Computed values

We ran GGA-PBEsol on CaSnCd2O4 [Pmm2, orthorhombic] and found that its mean electronic dielectric constant ε_∞ is 5.626 and its zero-frequency electronic refractive index (directional average) is 2.372.

When LiTaNb2O8 [P-1, triclinic] is calculated with r²SCAN, the mean electronic dielectric constant ε_∞ is 5.017 and the zero-frequency electronic refractive index (directional average) is 2.240.

When Ga3BP4 [Pmm2] is calculated with GGA-PBEsol (remark: doubtful), the mean electronic dielectric constant ε_∞ is 11.02 and the zero-frequency electronic refractive index (directional average) is 3.319.

When Sc2InGaO6 [R-3] is calculated with GGA-PBEsol, the mean electronic dielectric constant ε_∞ is 4.436, the zero-frequency electronic refractive index (directional average) is 2.106 and the extraordinary minus ordinary refractive index is -0.140.

We ran GGA-PBEsol on ordered Hf0.25Zr0.25Ti0.5O2 [I-4, tetragonal] and found that its mean electronic dielectric constant ε_∞ is 5.977, its zero-frequency electronic refractive index (directional average) is 2.445 and its extraordinary minus ordinary refractive index is -0.195.

We ran GGA-PBEsol on MgHgZnCdS4 [Cm] (remark: doubtful) and found that its mean electronic dielectric constant ε_∞ is 6.516 and its zero-frequency electronic refractive index (directional average) is 2.553.

When CsRbInBiI6 [R3] is calculated with GGA-PBEsol (remark: doubtful), the mean electronic dielectric constant ε_∞ is 8.028 and the zero-frequency electronic refractive index (directional average) is 2.833.

We ran GGA-PBEsol on CsSrTeF [P4/nmm] (remark: doubtful) and found that its mean electronic dielectric constant ε_∞ is 5.172 and its zero-frequency electronic refractive index (directional average) is 2.274.

We ran GGA-PBEsol on ordered In0.2Al0.8As0.6Sb0.4 [C2, monoclinic] (remark: doubtful) and found that its mean electronic dielectric constant ε_∞ is 11.71 and its zero-frequency electronic refractive index (directional average) is 3.422.

We ran N12 on Zn3Se2Te [I-4m2, tetragonal] (remark: doubtful) and found that its mean electronic dielectric constant ε_∞ is 7.708 and its zero-frequency electronic refractive index (directional average) is 2.776.

When KLiPdCl6 [P312] is calculated with HLE16, the mean electronic dielectric constant ε_∞ is 3.087 and the zero-frequency electronic refractive index (directional average) is 1.757.

When Rb2In2As2O [C2/m, monoclinic] is calculated with GGA-PBEsol (remark: doubtful), the mean electronic dielectric constant ε_∞ is 8.316 and the zero-frequency electronic refractive index (directional average) is 2.884.

When ordered Cs0.25Rb0.75ScS2 [R3m, rhombohedral] is calculated with GGA-PBEsol, the mean electronic dielectric constant ε_∞ is 5.903 and the zero-frequency electronic refractive index (directional average) is 2.430.

When V2Co2SiGe [P-4m2] is calculated with GGA-PBEsol (remark: doubtful), the mean electronic dielectric constant ε_∞ is 28.17 and the zero-frequency electronic refractive index (directional average) is 5.308.

When zinc metasilicate [Pnma, orthorhombic] is calculated with GGA-PBEsol, the mean electronic dielectric constant ε_∞ is 4.071 and the zero-frequency electronic refractive index (directional average) is 2.018. In the lab, ZnSiO3 (amorphous) shows a refractive index of 1.65 (at 589 nm).

When Zn3SiGe2C3S3 [P31m, trigonal] is calculated with GGA-PBEsol, the mean electronic dielectric constant ε_∞ is 8.175 and the zero-frequency electronic refractive index (directional average) is 2.859.

We ran GGA-PBEsol on Al2TeSe4 [I4/m, tetragonal] and found that its mean electronic dielectric constant ε_∞ is 9.581 and its zero-frequency electronic refractive index (directional average) is 3.095.

We ran GGA-PBEsol on ordered Na2AgI0.5Cl2.5 [C2/m, monoclinic] and found that its mean electronic dielectric constant ε_∞ is 3.578 and its zero-frequency electronic refractive index (directional average) is 1.892.

When Nb2GeO6 [Cc] is calculated with r²SCAN, the mean electronic dielectric constant ε_∞ is 5.847 and the zero-frequency electronic refractive index (directional average) is 2.418.

When Ag2Al2Se3Te [C2] is calculated with GGA-PBEsol (remark: doubtful), the mean electronic dielectric constant ε_∞ is 7.895 and the zero-frequency electronic refractive index (directional average) is 2.810.

When BeZn3Se2S2 [Cmm2, orthorhombic] is calculated with GGA-PBEsol, the mean electronic dielectric constant ε_∞ is 6.459 and the zero-frequency electronic refractive index (directional average) is 2.542.

We ran r²SCAN on Li3AlGa2O6 [Cm, monoclinic] and found that its mean electronic dielectric constant ε_∞ is 3.191 and its zero-frequency electronic refractive index (directional average) is 1.786.

We ran GGA-PBEsol on Rb3RhF6 [P-3m1, trigonal] and found that its mean electronic dielectric constant ε_∞ is 2.057, its zero-frequency electronic refractive index (directional average) is 1.434 and its extraordinary minus ordinary refractive index is -0.017.

When Zn3Si2GeP6 [C2, monoclinic] is calculated with GGA-PBEsol (remark: doubtful), the mean electronic dielectric constant ε_∞ is 11.57 and the zero-frequency electronic refractive index (directional average) is 3.402.

We ran GGA-PBEsol on ordered Mg1.5Zn0.5AgF5 [Cm, monoclinic] and found that its mean electronic dielectric constant ε_∞ is 2.500 and its zero-frequency electronic refractive index (directional average) is 1.581.

We ran r²SCAN on Ti4N4SO [Cm, monoclinic] and found that its mean electronic dielectric constant ε_∞ is 6.380 and its zero-frequency electronic refractive index (directional average) is 2.526.

When BaSr3Sb2O [I4mm] is calculated with GGA-PBEsol (remark: doubtful: two programs disagree under PBEsol), the mean electronic dielectric constant ε_∞ is 9.078 and the zero-frequency electronic refractive index (directional average) is 3.013.

When Te2AsPS [C2/m, monoclinic] is calculated with r²SCAN+D3(BJ) (remark: doubtful), the mean electronic dielectric constant ε_∞ is 33.19 and the zero-frequency electronic refractive index (directional average) is 5.761.

When Sr2Ca2S3O [Imm2] is calculated with GGA-PBEsol, the mean electronic dielectric constant ε_∞ is 4.845 and the zero-frequency electronic refractive index (directional average) is 2.201.

When BeZn3S4 [P-43m, cubic] is calculated with GGA-PBEsol, the mean electronic dielectric constant ε_∞ is 5.888, the zero-frequency electronic refractive index (directional average) is 2.427 and the extraordinary minus ordinary refractive index is 0.000.

We ran GGA-PBEsol on Y2VAsO8 [I-4, tetragonal] and found that its mean electronic dielectric constant ε_∞ is 4.612, its zero-frequency electronic refractive index (directional average) is 2.147 and its extraordinary minus ordinary refractive index is -0.088.

When SnSO5 [C2/c] is calculated with GGA-PBEsol, the mean electronic dielectric constant ε_∞ is 3.114 and the zero-frequency electronic refractive index (directional average) is 1.764.